CaLaCd2Si2 (Imm2) by r²SCAN+rVV10 (remark: doubtful: the cell and its end members may not have kept one structure) → excess enthalpy over a mechanical mixture of P63/mmc LaCdSi and P63/mmc CaCdSi 24.49 meV atom⁻¹
YRu2GeSi (I4mm), ε_biax = +3% in the (001) plane by HSE12+SOC → ΔE vs. the undeformed cell 30.50 meV atom⁻¹, avg. in-plane stress (+ = tension) 9.369 GPa
Hf4N (Pm-3m), under uniaxial strain of -2.25% in the [001] direction by DFT-HSE06 → DOS near EF (about ±0.2 eV) 0.770 states/eV per atom, ΔE vs. the undeformed cell 5.341 meV atom⁻¹, uniaxial stress (tension positive) -4.245 GPa
B2PAs (I-42d), -4.5% uniaxial strain along [110], other dimensions held by DFT-r2SCAN → ΔE vs. the undeformed cell 32.71 meV atom⁻¹, uniaxial stress (tension positive) -19.31 GPa
SnC2N2O2 (P-1) by rVV10 → CBM effective mass 1.95 m_0
Sr6SnS8 (Fm-3m) by DFT-HSE06 → computed band-gap energy 2.1 eV
AlGaTe3 (Cc), ε_biax = +2% in the (100) plane by DFT-PBEsol → ΔE vs. the undeformed cell 4.335 meV atom⁻¹, avg. in-plane stress (+ = tension) 1.038 GPa
Zn2GeSiP4 (I-42m) by DFT-r2SCAN → E_form -0.3 eV per atom
Cd3Hg2SSe4 (R3m) by PET-OMAD-S (machine-learned potential) → volume per atom 28 Å³/atom
Al2NP (Pmc21) by PET-OMat-S (machine-learned potential) → Voigt–Reuss–Hill shear modulus 63.94 GPa, polycrystalline Young's modulus (Hill) 163.0 GPa, VRH Poisson's ratio 0.274, Vickers hardness HV from an empirical formula 9.655 GPa, longitudinal acoustic velocity (polycrystalline average) 8.665 km/s, vt (polycrystal) 4.832 km/s
Cu4Zn2SiGeS8 (Pm) by r²SCAN+rVV10 → mh* (harmonic average over directions) 0.647 m_0
Ba4Mg2BiAsSb2 (Pm) by DFT-PBEsol → lowest optical phonon frequency at Γ (imaginary shown as negative) 43.95 cm-1
NaCuSe (Cmcm), at 8 GPa by DFT-PBEsol → mean electronic dielectric constant ε∞ 8.363, zero-frequency electronic refractive index (directional average) 2.892
MnPbAl2 (I4/mmm) by HISS → magnetic moment per atom 1.1 μB/atom
Cs4Br2IClF4 (Amm2) by PET-MAD-S 1.6 (machine-learned potential) → vt (polycrystal) 1.326 km/s, Debye temperature (elastic) 140.2 K
B5P3BiSb (R3m) by PET-OMat-S (machine-learned potential) → bulk modulus 121 GPa
LiAgGeO3 (P212121) by PBEsol+D3(BJ) (remark: doubtful: it includes the strain energy of another functional's geometry) → excess enthalpy over a mechanical mixture of P212121 Ag2GeO3 and P212121 Li2GeO3 -11.16 meV atom⁻¹
VMo2NbC4 (Cmmm) by DFT-HSE06 → DOS near EF (about ±0.2 eV) 0.403 states/eV per atom
Fe4Al3 (I4/mmm) by DFT-HSE06 → volume per atom 13 Å³/atom
ZrTaB4 (Immm) by RPA@r²SCAN → E_form -0.9 eV per atom
Ru4S3OCl4 (P3m1) by DFT (LDA) (remark: doubtful: it includes the strain energy of another functional's geometry) → E_form -0.5 eV per atom
Mg2ScTaO6 (R3), +1.5% (0001) biaxial strain, out-of-plane dimension fixed by DFT-PBEsol → static k value 21
RaMgPH (P3m1), ε_biax = -1% in the (0001) plane by DFT-HSE06 → computed band-gap energy 2.7 eV
cubic perovskite CsMgCl3 by DFT-r2SCAN → volume per atom 26 Å³/atom
Zn3SSe2 (I-4m2), ε_biax = +1.6% in the (001) plane by Stillinger-Weber (force field) → volume per atom 22 Å³/atom
PtTe (R3m) by DFT-PBEsol → lowest optical phonon frequency at Γ (imaginary shown as negative) 77.29 cm-1
Cs2KRbAu4Se4 (Imm2), [100] axis strained by +2%, remaining dimensions unchanged by DFT-HSE06 → computed lowest direct bandgap 2.890 eV
Hf4Cr (I4/m), under 6 GPa pressure by DFT-HSE06 → DOS near EF (about ±0.2 eV) 0.706 states/eV per atom
ZrAg2In4 (P4/mmm) by DFT-r2SCAN → intrinsic resistivity at 300 K 18 μΩ·cm
CdHg2ZnTe3S (Pm) by Stillinger-Weber (force field) → Voigt–Reuss–Hill shear modulus 16.82 GPa, polycrystalline Young's modulus (Hill) 45.37 GPa, largest normal-mode wavenumber at the simulation cell's Brillouin-zone center 382.9 cm-1, excess enthalpy over a mechanical mixture of Amm2 CdHg2ZnTe4 and Amm2 CdHg2ZnS4 25.63 meV atom⁻¹, VRH Poisson's ratio 0.348, longitudinal acoustic velocity (polycrystalline average) 3.235 km/s
GaSc4InN6 (P3m1) by PET-OMAD-S (machine-learned potential) → stiffness matrix element C44 110.7 GPa, VRH Poisson's ratio 0.238, longitudinal acoustic velocity (polycrystalline average) 7.960 km/s, vt (polycrystal) 4.668 km/s, Debye temperature (elastic) 690.9 K
ordered W0.5Mo0.5Pt (P4/mmm) by DFT (LDA) → lowest optical phonon frequency at Γ (imaginary shown as negative) 95.69 cm-1